First-principles data

(101) surface of α-cristobalite SiO₂ with a single-silanol density of 4.9 nm⁻², adsorbed product of the step O-Ru(EtCp)* + O3 → O-Ru(EtCpO3)* (earlier: Ru(EtCp)(dmpd) binds at O-H and loses dmpd as Hdmpd; dmpd = 2,4-dimethylpentadienyl), coverage 0.61 × 10¹⁴ cm⁻² by r2SCAN on r2SCAN+rVV10 geometries (remark: the product may have lower forms) => change in vacuum level on adsorption (after minus before) -0.18 eV
bare β-Si3N4(0001), reacted CHF3 (split into CHF (on N) and 2 × F (on Si)), coverage 0.67 per nm² by r2SCAN on r2SCAN+rVV10 geometries (remark: the surface is metastable, as it has a lower form; other products may be lower) => change in vacuum level on adsorption (after minus before) -0.01 eV
AlN(101̄0) fully covered with Al-OH and N-H groups (one OH per top Al, one H per top N), intact adsorbed ZrCl4, coverage 1.08 × 10¹⁴ cm⁻² by r2SCAN on r2SCAN+rVV10 geometries (remark: the surface is metastable, as it has a lower form) => change in vacuum level on adsorption (after minus before) 1.50 eV
hydroxyl-terminated monoclinic HfO₂ (1̄11) (terminal OH: 2.3 nm⁻², bridging OH: 2.3 nm⁻², H₂O: 2.3 nm⁻²), adsorbed product of the step O-H* + SiH2(NEt2)2 → O-SiH2(NEt2)* + HNEt2, coverage 0.76 × 10¹⁴ cm⁻² by r2SCAN on r2SCAN+rVV10 geometries (remark: the product may have lower forms) => change in vacuum level on adsorption (after minus before) -0.32 eV
amorphous InGaZnO₄ surface at a coverage of 6.9 OH per nm², adsorbed product of the step O-H* + O-Ti(OiPr)3* → (O)2Ti(OiPr)2* + iPrOH (earlier: Ti(OiPr)4 binds at O-H and loses OiPr as iPrOH), coverage 0.86 × 10¹⁴ cm⁻² by r2SCAN on r2SCAN+rVV10 geometries (remark: one small patch, and a learned potential made the glass; the surface is metastable, as it has a lower form; the product may have lower forms) => change in vacuum level on adsorption (after minus before) -0.22 eV
hydroxylated α-Al2O3(0001), with 15.3 bridging OH per nm², intact adsorbed BuNH2, coverage 0.73 per nm² by r2SCAN on r2SCAN+rVV10 geometries => change in vacuum level on adsorption (after minus before) -0.19 eV
pristine hexagonal La₂O₃(0001), reacted EtSH (split into C2H5S (on La) and H (on O)), coverage 0.83 × 10¹⁴ cm⁻² by r2SCAN on r2SCAN+rVV10 geometries (remark: other products may be lower) => change in vacuum level on adsorption (after minus before) -0.07 eV